Formula, Functional, Remark, Bond cleavage energy at 0 K [eV]
Hf(CF3)Cl3 → HfCl3 + CF3 (gas phase), r2SCAN-D4//ωB97X-D3(BJ), not checked against measurements, 2.98
the gas-phase dissociation AlMe3(C2H4) → AlMe3 + C2H4, PBE0-D3(BJ)//ωB97X-D3(BJ), not checked against measurements, 0.33
gas-phase TaF(NH2) fragmenting into Ta(NH2) and atomic fluorine, ωB97M-V//ωB97X-D3(BJ), not checked against measurements; a ground state's spin is unsure, 6.55
ZnCl(OSiH3) → ZnCl + SiH3O (gas phase), PBE0-D3(BJ)//ωB97X-D3(BJ), not checked against measurements, 4.17